Task: estimate the DFT-r2SCAN result for Zn₂TiNbO₆ (R3̄).
Answer: heat of formation -2.5 eV atom⁻¹